Simulation summary

Within DFT (PBEsol), rocksalt CsI ((001) plane strained biaxially by +1.5%) is found to have a calculated smallest valence-to-conduction band gap at the same k-point of 3.841 eV. When unstrained CsI (Pm-3m) is measured, the band gap is 6.2 eV. Within HSE06 hybrid DFT, InGaO<sub>3</sub> (#12) is found to have a calculated smallest valence-to-conduction band gap at the same k-point of 3.112 eV. Experimentally, it has a band gap of 3.3 eV (β-Ga2O3 type, approximate).